Crystal & Case & Method & Distance between Al and its 4th closest O neighbour [Å] & Spring constant along the line from aluminum to the 4th closest oxygen atom [eV/Å²] & Distance between Al and its 5th closest O neighbour [Å] & Spring constant along the line from aluminum to the 5th closest oxygen atom [eV/Å²] & Distance between Al and its 6th closest O neighbour [Å] & Spring constant along the line from aluminum to the 6th closest oxygen atom [eV/Å²] \\
\hline
monoclinic HfO2 & Al at the Hf position (Al_Hf), charge state +1 & r²SCAN & 1.92 & 3.1 & 1.99 & 0.0 & 2.42 & -3.7 \\